DFT results

When AlGaAsP (space group R3m) (temperature: 300) is calculated with DFT (r2SCAN), the c-axis κ_lat at 300 K from first-principles Boltzmann transport (r²SCAN) is 38.98 W/(m·K).

When ScInTe3 (space group R3m) (temperature: 300, grain: 20) is calculated with r2SCAN+rVV10, the c-axis κ_lat at 300 K from first-principles Boltzmann transport (r²SCAN) is 1.46 W/(m·K).

When ordered CdTe0.2S0.8 (space group I-4) (temperature: 300) is calculated with DFT (r2SCAN), the c-axis κ_lat at 300 K from first-principles Boltzmann transport (r²SCAN) is 5.06 W/(m·K).

We ran r2SCAN+rVV10 on Cu2InAlTe4 (space group I-42m) (temperature: 300) and found that its c-axis κ_lat at 300 K from first-principles Boltzmann transport (r²SCAN) is 7.64 W/(m·K).

When SnZn3Cs2P4 (space group C222) (temperature: 300) is calculated with r2SCAN+rVV10, the c-axis κ_lat at 300 K from first-principles Boltzmann transport (r²SCAN) is 2.25 W/(m·K).

When Cd2BeTe3 (space group Cmc21) (temperature: 300) is calculated with DFT (r2SCAN), the c-axis κ_lat at 300 K from first-principles Boltzmann transport (r²SCAN) is 4.81 W/(m·K).

We ran DFT (r2SCAN) on GaScO3 (space group C2/m) (temperature: 300) and found that its c-axis κ_lat at 300 K from first-principles Boltzmann transport (r²SCAN) is 18.32 W/(m·K).

When Zn2MgO3 (space group Cmc2_1) (temperature: 300) is calculated with DFT (r2SCAN), the c-axis κ_lat at 300 K from first-principles Boltzmann transport (r²SCAN) is 30.10 W/(m·K).